Relaxed structures from a DFT study of one Sc atom on free-standing monolayer 1T-ZrS2 with one S vacancy in the upper face

They can include metastable forms and reference structures, such as a clean host or a free molecule. Learned potentials proposed many of the starting structures, and made any amorphous part.

A slab (S31Zr16), relaxed in r2SCAN+rVV10:
47
Lattice="14.7135 0 0 -7.3568 12.7423 0 0 0 17" pbc="T T F"
S -1.799 5.279 6.928
S 5.585 5.28 6.927
S 1.894 11.673 6.927
S 7.389 2.089 7.024
S 11.112 2.088 7.026
S 1.893 5.272 6.964
S 9.25 5.313 7.025
S 0.041 8.48 6.964
S 3.745 8.48 6.965
S 0.141 2.046 7.114
S 3.645 2.047 7.112
S -3.628 8.575 7.112
S 7.414 8.576 7.112
S -1.876 11.61 7.112
S 5.663 11.61 7.114
Zr 0.011 4.288 8.412
Zr 3.776 4.288 8.411
Zr -1.752 7.342 8.411
Zr 5.539 7.343 8.412
Zr 1.893 7.411 8.354
Zr 0.13 10.603 8.411
Zr 3.657 10.602 8.412
Zr 5.573 1.041 8.478
Zr 9.251 1.046 8.47
Zr 12.927 1.04 8.482
Zr 7.416 4.223 8.469
Zr 11.085 4.223 8.472
Zr 9.249 7.41 8.478
Zr 1.894 1.358 8.785
Zr -3.348 10.438 8.783
Zr 7.135 10.437 8.786
S -1.783 3.18 9.896
S 5.57 3.18 9.894
S 9.249 3.163 9.918
S -3.609 6.343 9.895
S 7.396 6.342 9.894
S 0.08 6.364 9.862
S 3.706 6.364 9.861
S 1.893 9.505 9.862
S -5.463 9.595 9.908
S -7.25 12.689 9.91
S -3.677 12.689 9.908
S 0.067 12.71 9.894
S 3.718 12.71 9.896
S 1.894 3.357 10.072
S -1.618 9.438 10.071
S 5.404 9.438 10.073
